extra O atom at an interstitial site near the amorphous HfO2/amorphous InGa3Zn2O8 interface, 0.7 Å from interface 1 in a-HfO2, bonded to 1 O for q = +2 and to 2 Hf + 2 Zn for q = -2; TASK (remark: one site in one model; a metastable level in HSE06; includes a wider rearrangement of the stack; not converged with the cell's size; the same calculation in HSE06 missed its lab check); trap energy E_T − E_V for the 0/-1 transition, with respect to the a-InGa3Zn2O8 valence band: 1.26 eV
Ge–N bond-breaking step in wet etching of surface-oxidized germanium nitride by aqueous HF with H3O⁺ (GeF3-NHGe(OH)3 cluster), 3 additional explicit water molecules, 1 M preassociated etchant, associative pathway; LC-ωPBE-D3(BJ)/SMD//B3LYP-D4 (remark: this method missed its lab check; the change with temperature is unreliable; rough, as its top isn't a saddle); log10 of the reaction rate per bond in 1/s from the Eyring equation at 80 °C with the preassociated etchant complex at 1 M: 5.8
a-In-Zn-O (cation ratio In:Zn = 1:1), Zn atom (with a share of the trapped electrons; neighbours O at 1.87, 1.94 and 2.05 Å; nearest metal In at 2.71 Å; 2.23 Å from the defect) at an O vacancy (charge 0; the missing O was bonded to 1 In and 3 Zn; nearest metals In at 1.5 Å, Zn at 1.9 Å, Zn at 2.2 Å, Zn at 2.9 Å and Zn at 3.3 Å); LAK ΔSCF on r2SCAN geometries (remark: not checked against measurements; a learned potential made the glass); Zn 2p XPS binding energy shift vs. the mean over Zn atoms in the defect-free film: -0.10 eV
Ga_i in amorphous WSi2, relaxed from the largest voids, site-averaged; RPBE on r2SCAN geometries (remark: the same calculation in r2SCAN missed its lab check; a learned potential made the glass; other atoms move most in some hops; single hops understate the barrier to diffusion); lowest single-hop migration barrier: 0.65 eV; solution energy at the transition state of the lowest-barrier hop (bulk Ga reference): 1.23 eV
cassiterite (tin dioxide), Cr atom occupying a Sn lattice site, charge 0, spin 1, about D2h symmetry, nucleus: Sn with 6 O at 2.05 to 2.11 Å, 3.68 Å from the atom with the most spin, mean of 4 alike; hybrid DFT (HSE06) (remark: the isotropic part lacks core polarization); smallest-magnitude principal value of the ¹¹⁹Sn hyperfine tensor: -27.4 MHz; ¹¹⁹Sn hyperfine A-tensor eigenvalue with the second-largest absolute value: -27.5 MHz; largest-magnitude ¹¹⁹Sn A-tensor principal component: -33.3 MHz
unsupported 6-cation-layer Hf0.5Zr0.5O2 (001) slab cleaved from the antipolar Pbca phase, indexed on a 10.0 × 5.2 × 5.1 Å cell, Hf and Zr in alternate planes, bare, doped with 1 Ti for Hf per 53 Å² cell, dopants in the outermost cation layer; PBEsol on r2SCAN+rVV10 geometries (remark: not checked against measurements); E_sol vs. TiO2 (rutile, consumed) and HfO2 (monoclinic, released): -0.593 eV per Ti; vacuum-level step change ΔΔE_vac (doped minus undoped, dopant side minus opposite side): 0.08 eV
amorphous oxide with a metal composition of In:Ga:Zn = 1:1:2, O atom (of a hydroxyl; neighbours Ga at 1.93 Å (which has 4 O), Zn at 2.06 Å (4 O), In at 2.31 Å (6 O); H at 0.982 Å; 0.98 Å from the defect) at interstitial H (charge +1; as a hydroxyl; nearest metals Ga at 2.4 Å, Zn at 2.5 Å, Ga at 2.7 Å, Zn at 2.8 Å and In at 2.9 Å); LAK ΔSCF on r2SCAN geometries (remark: a learned potential made the glass; without the cell's charged background, about 0.2 eV higher per unit of positive charge); O 1s XPS binding energy shift vs. the mean over O atoms in the defect-free film: 2.50 eV
reaction SiH2F(SiH3) + S(O)2(OH)(OOH) → SiH2F(OSiH3) + H2SO4 in aqueous solution, purely implicit solvation in pure water, undissociated molecules at 1 M; r2SCAN-D4/SMD//B3LYP-D4 (remark: checked against only a few measurements); ΔG at 25 °C: -538.7 kJ mol⁻¹
reaction Rh(cyclo[CH2CHCHCHCHCH])(MeCp)* → Rh(MeCp)* + cyclo[CH2CHCHCHCHCH]* on Rh(100); harmonic transition-state theory on RPBE//rev-vdW-DF2 (remark: a ligand is bound by another atom than usual; an adsorbate's ring lies on the surface, and has nearly left its metal; the barrier may be too low, as DFT didn't follow the whole path); log₁₀(k_−1/s⁻¹), reverse step, per site with θ = 1 for each reacting adsorbate, T = 300 °C: 4.8
Ti monomer at an A step (square microfacet) on Al(111); DFT (PBEsol) (remark: the same calculation in r2SCAN+rVV10 missed its lab check on metal adatoms; the adatom is metastable, as it's lower once it enters or rearranges the surface); step-foot adsorption energy, E_ads = E(slab+atom) − E(slab) − E(atom): -4.914 eV
reaction NiCp(NO)* → Ni(cyclo[CCHCHCHCH])(NO)* + H* on Ni/Si-terminated NiSi(111) precovered with 5.2 CH3 per nm², simulation cell of 1.16 nm² in the surface plane; RPBE//rev-vdW-DF2 (remark: the barrier may be too high, as the path starts above the reactants' lowest state; the layer rearranges into a higher form than its reference, and a lower one may exist); transition-state level on the energy profile, with the gas-phase reactant as zero: 3.23 eV; transition-state energy relative to that on the clean surface, both referenced to the gas phase: 2.63 eV
a-Ga-Zn-O (cation ratio Ga:Zn = 1:2), 10 O atoms (those within 4 Å of the defect) at interstitial H (charge -1; as H on metal; nearest metals Zn at 1.6 Å, Zn at 2.0 Å, Zn at 2.7 Å, Zn at 2.9 Å and Zn at 3.0 Å); DFT (r2SCAN) (remark: not checked against measurements; a learned potential made the glass; usually not the lowest form at this charge; includes a lasting rearrangement of the glass; without the cell's charged background, about 0.2 eV higher per unit of positive charge); initial-state contribution to the mean oxygen 1s binding-energy shift from the same atoms in the absence of the defect: 0.15 eV
amorphous oxide with a metal composition of In:Ga:Zn = 4:1:1, In atom (bonded to 5 O; 2.66 Å from the defect) at interstitial H (charge -1; as a hydroxyl; nearest metals Ga at 2.4 Å, In at 2.7 Å, In at 2.7 Å, In at 2.9 Å and In at 3.1 Å); DFT (r2SCAN) (remark: not checked against measurements; a learned potential made the glass; metals trap two of the electrons, and in HSE06 such forms are almost never as stable as charge +1; includes a lasting rearrangement of the glass; without the cell's charged background, about 0.2 eV higher per unit of positive charge; with the core hole its sign may differ); In 1s binding energy shift without final-state effects, relative to the In average in the defect-free film: 0.19 eV; In 1s binding energy shift without final-state effects, relative to the same atom in the absence of the defect: 0.05 eV
second intermediate that forms as the OH⁻ ion splits the Si–N bond of an aqueous SiF3-NHSiH3 cluster used to model Si3N4, 2 further explicit waters, etchant at 1 mol/L, associative path; at this point: adduct; B3LYP-D4/C-PCM; Si(central)–N(leaving) bond length: 2.010 angstrom; Si-O bond length (entering group): 1.620 angstrom; ∠(new bond, bond to LG): 91 degrees
ζ-niobium(V) oxide, Fe interstitial defect; hybrid DFT (HSE06) (remark: a lower state may be missing; a further charge may be stable; the carriers may be the host's own; a charge may not be stable; this method missed its lab check); most positive thermodynamically stable charge state: 6 e
hexagonal La2O3 [P-3m1], Si on La's site next to interstitial H, charge +2, C1 but nearly Cs symmetry, local vibrational mode: the 2nd highest of 7; DFT (r2SCAN) (remark: its lab check passed, but had no case like this; may depend on the cell's size and k-points); H→D isotope shift of the defect's harmonic vibrational frequency: -2.2 cm^-1; harmonic frequency ratio r = ω(H)/ω(D) for deuterium substitution of the defect's hydrogen: 1.003; isotopic shift Δν in the harmonic approximation (³⁰Si relative to ²⁸Si at the Si atom of the defect): -13.2 cm^-1